[HSE06 on r²SCAN geometries] amorphous In-Ga-Zn oxide (In:Ga:Zn = 3:1:1), O atom (bonded to 2 In, 1 Ga and 1 Zn; 2.32 Å from the defect) at interstitial H (charge +1; as a hydroxyl; nearest metals In at 2.6 Å, In at 2.6 Å, In at 2.6 Å, Ga at 2.7 Å and In at 2.8 Å) (remark: such values missed their lab check; a learned potential made the glass; includes a lasting rearrangement of the glass): C_Q(¹⁷O) = -3.13 MHz
[ωB97M-V//ωB97X-D3(BJ)] gaseous Ti(OMe)4(SMe2), name: (dimethyl sulfide)tetramethoxotitanium (remark: not checked against measurements): vertical IP = 8.71 eV, adiabatic IE = 7.66 eV, electron affinity E(optimized neutral) − E(optimized anion) = 0.62 eV, vertical detachment energy of the anion = 1.34 eV
[RPBE] vacant O site near the junction of Al2O3 with the (001) surface of Si, 2.8 Å into the amorphous Al2O3 from interface 1, the upper (001) face of Si against Al2O3, total charge 0, reaction: the O vacancy + H2 → 2 H on its cations (remark: one path at one site in one model; not checked against measurements): initial-state energy relative to the isolated neutral site and gas-phase H2 = 0.62 eV, transition-state energy relative to the isolated neutral site and gas-phase H2 = 1.43 eV, EFS relative to neutral site + H2(g) = -0.32 eV
[r²SCAN] titanium monocarbide [Fm-3m, #225], vacancy-mediated potassium diffusion, Ti-substitutional, in a pair with V_Ti, rich limits at Δμi = 0 or zero vacancy formation energy, whichever is reached first, without other compounds (remark: this method missed its lab check; an upper bound; a lower path may be missing; diffusion in real samples may be far faster): activation energy of diffusion with equilibrium vacancies, Ti-rich = 5.46 eV, activation energy of diffusion with equilibrium vacancies, C-rich = 4.66 eV
[HSE] galena (lead sulphide) [Fm-3m, #225], lithium in an interstitial position: nearest-neighbour Li–S distance, charge state +1 = 2.46 Å
[DD-PBE0 on HSE06 geometries] alpha-quartz silicon dioxide, complex formed by sodium in an interstitial position and nitrogen replacing oxygen, charge +1, spin 1/2, about C1 symmetry, nucleus: N with 2 Si at 1.72 to 1.73 Å and 1 Na at 2.43 Å, part of the defect and with the most spin: isotropic ¹⁴N hfcc = 28.4 MHz, ¹⁴N dipolar HFCC A_dip (A∥ = A_iso + 2A_dip) = 40.6 MHz, CQ(¹⁴N) = 5.78 MHz, local spin population from Voronoi analysis = 0.903 electrons
[rev-vdW-DF2] indium replacing one titanium atom 2.8 Å below the C54 TiSi2(131) surface terminated by silicon and titanium, indices refer to a cell with a < b < c (remark: this method missed its lab check on pure metals): In-on-Ti defect formation energy E_f (chemical potentials: gas-phase InH3 − 3/2 H2 for In, elemental solid for Ti) = 1.78 eV, E_segr from a like site at 4.6 Å depth to this site (negative if exothermic) = 0.11 eV
[r²SCAN+rVV10] a single Cu adatom on Al(111) with Ga in a quarter of its top layer (remark: this method missed its lab check on metal adatoms; the adatom is metastable, as it's lower once it enters or rearranges the surface; the added element's arrangement is assumed): adatom adsorption energy E_ads (gas-phase atom as zero, negative if bound) = -3.100 eV